| Compound | Symmetry | Functional | Result |
|---|---|---|---|
| HfZrPd$_{2}$Cu$_{2}$Ga$_{2}$ | P-4m2 | DFT-r2SCAN | electric field gradient V$_{zz}$ at Hf 2.40 ×10²¹ V/m²; Hf-site field-gradient asymmetry parameter 0.00; Hf quadrupolar coupling magnitude 195 MHz; maximum hafnium nuclear quadrupole resonance (NQR) frequency 41.9 MHz; electric field gradient V$_{zz}$ at Zr 0.04 ×10²¹ V/m²; electric field gradient V$_{zz}$ at Pd -0.53 ×10²¹ V/m² |
| Rb2CrU2Se6 | C2/m | r2SCAN+rVV10 | electric field gradient V$_{zz}$ at Rb -5.35 ×10²¹ V/m²; Rb-site field-gradient asymmetry parameter 0.16; Rb quadrupolar coupling magnitude 17.3 MHz; maximum rubidium nuclear quadrupole resonance (NQR) frequency 8.66 MHz; electric field gradient V$_{zz}$ at Cr -0.75 ×10²¹ V/m²; Cr-site field-gradient asymmetry parameter 0.05 |
| BaAlRuO$_{6}$ | P312 | DFT-r2SCAN | electric field gradient V$_{zz}$ at O 8.79 ×10²¹ V/m²; O-site field-gradient asymmetry parameter 0.71; O quadrupolar coupling magnitude 5.44 MHz; maximum oxygen nuclear quadrupole resonance (NQR) frequency 1.51 MHz |
| ScCo4Zn | F-43m | DFT-r2SCAN | electric field gradient V$_{zz}$ at Sc 0.00 ×10²¹ V/m²; electric field gradient V$_{zz}$ at Co -3.90 ×10²¹ V/m²; Co-site field-gradient asymmetry parameter 0.00; Co quadrupolar coupling magnitude 39.6 MHz; maximum cobalt nuclear quadrupole resonance (NQR) frequency 8.50 MHz; electric field gradient V$_{zz}$ at Zn 0.00 ×10²¹ V/m² |
| GdSF | P4/nmm | DFT-r2SCAN | electric field gradient V$_{zz}$ at Gd 3.41 ×10²¹ V/m²; Gd-site field-gradient asymmetry parameter 0.01; Gd quadrupolar coupling magnitude 105 MHz; maximum gadolinium nuclear quadrupole resonance (NQR) frequency 52.4 MHz; electric field gradient V$_{zz}$ at S -2.69 ×10²¹ V/m²; S-site field-gradient asymmetry parameter 0.00 |
| TlBa$_{2}$RuO$_{6}$ | C2/m | DFT-r2SCAN | electric field gradient V$_{zz}$ at Ru 0.34 ×10²¹ V/m²; Ru-site field-gradient asymmetry parameter 0.50; Ru quadrupolar coupling magnitude 3.77 MHz; maximum ruthenium nuclear quadrupole resonance (NQR) frequency 1.08 MHz |
| ZrIrPt$_{2}$ | P4/mmm | DFT-r2SCAN | electric field gradient V$_{zz}$ at Zr 1.22 ×10²¹ V/m²; Zr-site field-gradient asymmetry parameter 0.00; Zr quadrupolar coupling magnitude 5.18 MHz; maximum zirconium nuclear quadrupole resonance (NQR) frequency 1.56 MHz |
| La4Co3Cu | Pmm2 | DFT-r2SCAN | electric field gradient V$_{zz}$ at Cu -10.6 ×10²¹ V/m²; Cu-site field-gradient asymmetry parameter 0.31; Cu quadrupolar coupling magnitude 56.3 MHz; maximum copper nuclear quadrupole resonance (NQR) frequency 28.6 MHz |
| MnAu$_{3}$ | P6$_{3}$/mmc | DFT-r2SCAN | electric field gradient V$_{zz}$ at Mn -0.73 ×10²¹ V/m²; Mn-site field-gradient asymmetry parameter 0.20; Mn quadrupolar coupling magnitude 5.85 MHz; maximum manganese nuclear quadrupole resonance (NQR) frequency 1.74 MHz |
| dimer-phase Cs$_{3}$Sb$_{2}$I$_{9}$ | - | r2SCAN+rVV10 | electric field gradient V$_{zz}$ at Sb -3.65 ×10²¹ V/m²; Sb-site field-gradient asymmetry parameter 0.00; Sb quadrupolar coupling magnitude 47.9 MHz; maximum antimony nuclear quadrupole resonance (NQR) frequency 14.4 MHz |
| Ca$_{2}$PdCu$_{4}$As$_{3}$ | P-4m2 | DFT-r2SCAN | electric field gradient V$_{zz}$ at Ca 0.66 ×10²¹ V/m²; Ca-site field-gradient asymmetry parameter 0.55; Ca quadrupolar coupling magnitude 0.652 MHz; maximum calcium nuclear quadrupole resonance (NQR) frequency 0.135 MHz |
| TaAlB$_{4}$ | P6/mmm | DFT-r2SCAN | electric field gradient V$_{zz}$ at Ta 11.4 ×10²¹ V/m²; Ta-site field-gradient asymmetry parameter 0.00; Ta quadrupolar coupling magnitude 874 MHz; maximum tantalum nuclear quadrupole resonance (NQR) frequency 187 MHz; electric field gradient V$_{zz}$ at Al 0.92 ×10²¹ V/m²; Al-site field-gradient asymmetry parameter 0.00 |
| SrB$_{2}$O(OH)$_{6}$·2H$_{2}$O | P-1 | r2SCAN+rVV10 | electric field gradient V$_{zz}$ at Sr -6.00 ×10²¹ V/m²; Sr-site field-gradient asymmetry parameter 0.74; Sr quadrupolar coupling magnitude 44.2 MHz; maximum strontium nuclear quadrupole resonance (NQR) frequency 7.03 MHz |
| Sc$_{4}$SnC$_{2}$Bi | P-6m2 | DFT-r2SCAN | electric field gradient V$_{zz}$ at Sn -40.0 ×10²¹ V/m²; Sn-site field-gradient asymmetry parameter 0.00; electric field gradient V$_{zz}$ at C 0.53 ×10²¹ V/m²; C-site field-gradient asymmetry parameter 0.00; electric field gradient V$_{zz}$ at Bi -80.1 ×10²¹ V/m²; Bi-site field-gradient asymmetry parameter 0.00 |
| SrY$_{2}$AgAu$_{2}$In$_{3}$ | Amm2 | DFT-r2SCAN | electric field gradient V$_{zz}$ at Ag 4.95 ×10²¹ V/m²; Ag-site field-gradient asymmetry parameter 0.29 |
| NiSeO2 | C2 | r2SCAN+U+rVV10 | electric field gradient V$_{zz}$ at Se -52.0 ×10²¹ V/m²; Se-site field-gradient asymmetry parameter 0.59 |
| francisite-type BiCu$_{3}$O$_{2}$(SeO$_{3}$)$_{2}$I | - | r2SCAN+U+rVV10 | electric field gradient V$_{zz}$ at Bi -41.9 ×10²¹ V/m²; Bi-site field-gradient asymmetry parameter 0.81; Bi quadrupolar coupling magnitude 428 MHz; maximum bismuth nuclear quadrupole resonance (NQR) frequency 67.3 MHz; electric field gradient V$_{zz}$ at Se -36.7 ×10²¹ V/m²; Se-site field-gradient asymmetry parameter 0.10 |
| SrTeO$_{4}$ | I4$_{1}$/a | DFT-r2SCAN | electric field gradient V$_{zz}$ at Sr -0.94 ×10²¹ V/m²; Sr-site field-gradient asymmetry parameter 0.00; Sr quadrupolar coupling magnitude 6.96 MHz; maximum strontium nuclear quadrupole resonance (NQR) frequency 1.16 MHz; electric field gradient V$_{zz}$ at Te 4.43 ×10²¹ V/m²; Te-site field-gradient asymmetry parameter 0.00 |
| Au$_{6}$In$_{2}$Sn | C2/m | DFT-r2SCAN | electric field gradient V$_{zz}$ at In 20.6 ×10²¹ V/m²; In-site field-gradient asymmetry parameter 0.31; In quadrupolar coupling magnitude 385 MHz; maximum indium nuclear quadrupole resonance (NQR) frequency 63.7 MHz; electric field gradient V$_{zz}$ at Sn 19.9 ×10²¹ V/m²; Sn-site field-gradient asymmetry parameter 0.58 |
| HfZr2Co4As4 | Pm | DFT-r2SCAN | electric field gradient V$_{zz}$ at Hf 7.20 ×10²¹ V/m²; Hf-site field-gradient asymmetry parameter 0.63; Hf quadrupolar coupling magnitude 587 MHz; maximum hafnium nuclear quadrupole resonance (NQR) frequency 120 MHz |
| Rb$_{2}$ReF$_{6}$ | P-3m1 | DFT-r2SCAN | electric field gradient V$_{zz}$ at Rb -0.86 ×10²¹ V/m²; Rb-site field-gradient asymmetry parameter 0.00; Rb quadrupolar coupling magnitude 2.76 MHz; maximum rubidium nuclear quadrupole resonance (NQR) frequency 1.38 MHz; electric field gradient V$_{zz}$ at Re 6.67 ×10²¹ V/m²; Re-site field-gradient asymmetry parameter 0.00 |
| In2(C2O4)(SeO3)2·4H2O | P-1 | r2SCAN+rVV10 | electric field gradient V$_{zz}$ at Se -36.6 ×10²¹ V/m²; Se-site field-gradient asymmetry parameter 0.08 |
| BaCaRu$_{2}$Si$_{2}$ | P4mm | DFT-r2SCAN | electric field gradient V$_{zz}$ at Ba -6.65 ×10²¹ V/m²; Ba-site field-gradient asymmetry parameter 0.00; Ba quadrupolar coupling magnitude 37.9 MHz; maximum barium nuclear quadrupole resonance (NQR) frequency 19.0 MHz; electric field gradient V$_{zz}$ at Ca 0.09 ×10²¹ V/m²; Ca-site field-gradient asymmetry parameter 0.00 |
| Rb2PbHfS4 | C2/c | r2SCAN+rVV10 | electric field gradient V$_{zz}$ at Rb -6.05 ×10²¹ V/m²; Rb-site field-gradient asymmetry parameter 0.80; Rb quadrupolar coupling magnitude 19.5 MHz; maximum rubidium nuclear quadrupole resonance (NQR) frequency 10.7 MHz; electric field gradient V$_{zz}$ at Pb 2.94 ×10²¹ V/m²; Pb-site field-gradient asymmetry parameter 0.49 |
| Fr$_{2}$NaPuI$_{6}$ | Fm-3m | r2SCAN+U | electric field gradient V$_{zz}$ at Fr -0.07 ×10²¹ V/m²; Fr-site field-gradient asymmetry parameter 0.00; electric field gradient V$_{zz}$ at Na -0.065 ×10²¹ V/m²; Na-site field-gradient asymmetry parameter 0.00; Na quadrupolar coupling magnitude 0.164 MHz; maximum sodium nuclear quadrupole resonance (NQR) frequency 0.082 MHz |
| Ba$_{2}$CaMg$_{3}$F$_{12}$ | R-3m | DFT-r2SCAN | electric field gradient V$_{zz}$ at Ba -1.53 ×10²¹ V/m²; Ba-site field-gradient asymmetry parameter 0.00; Ba quadrupolar coupling magnitude 8.73 MHz; maximum barium nuclear quadrupole resonance (NQR) frequency 4.37 MHz; electric field gradient V$_{zz}$ at Ca 4.31 ×10²¹ V/m²; Ca-site field-gradient asymmetry parameter 0.00 |
| K$_{4}$IrO$_{4}$ | C2/m | DFT-r2SCAN | electric field gradient V$_{zz}$ at O -7.37 ×10²¹ V/m²; O-site field-gradient asymmetry parameter 0.06; O quadrupolar coupling magnitude 4.56 MHz; maximum oxygen nuclear quadrupole resonance (NQR) frequency 1.37 MHz |
| Cs$_{2}$Li$_{2}$SnI$_{6}$ | C2/m | r2SCAN+rVV10 | electric field gradient V$_{zz}$ at Cs -1.59 ×10²¹ V/m²; Cs-site field-gradient asymmetry parameter 0.40; Cs quadrupolar coupling magnitude 0.132 MHz; maximum cesium nuclear quadrupole resonance (NQR) frequency 0.028 MHz; electric field gradient V$_{zz}$ at Li 0.21 ×10²¹ V/m²; Li-site field-gradient asymmetry parameter 0.01 |
| NiAl2S4 | Imma | DFT-r2SCAN | electric field gradient V$_{zz}$ at Ni 6.52 ×10²¹ V/m²; Ni-site field-gradient asymmetry parameter 0.29; Ni quadrupolar coupling magnitude 25.6 MHz; maximum nickel nuclear quadrupole resonance (NQR) frequency 13.0 MHz |
| Y$_{4}$AlTeSe$_{2}$ | P2/m | r2SCAN+rVV10 | electric field gradient V$_{zz}$ at Al 2.59 ×10²¹ V/m²; Al-site field-gradient asymmetry parameter 0.10; Al quadrupolar coupling magnitude 9.19 MHz; maximum aluminum nuclear quadrupole resonance (NQR) frequency 2.75 MHz; electric field gradient V$_{zz}$ at Te 5.58 ×10²¹ V/m²; Te-site field-gradient asymmetry parameter 0.00 |
| Fe2VO4 | C2/m | r2SCAN+U | electric field gradient V$_{zz}$ at V 7.12 ×10²¹ V/m²; V-site field-gradient asymmetry parameter 0.88; V quadrupolar coupling magnitude 8.95 MHz; maximum vanadium nuclear quadrupole resonance (NQR) frequency 1.76 MHz |
| Li$_{2}$PbRuCl$_{8}$ | P-1 | r2SCAN+rVV10 | electric field gradient V$_{zz}$ at Li 0.074 ×10²¹ V/m²; Li-site field-gradient asymmetry parameter 0.87; Li quadrupolar coupling magnitude 0.071 MHz; maximum lithium nuclear quadrupole resonance (NQR) frequency 0.040 MHz; electric field gradient V$_{zz}$ at Pb 25.0 ×10²¹ V/m²; Pb-site field-gradient asymmetry parameter 0.50 |